DFT results

Compound; Symmetry; Theory; Abbe number from the HSE06 band structure; HSE06 high-frequency dielectric constant in the independent-particle approximation; Absorption coefficient α at λ = 193 nm from the HSE06 band structure [per μm]
GdO4N; Aem2, No. 39; HSE06 with independent particles; 42.2; 2.89; 17.07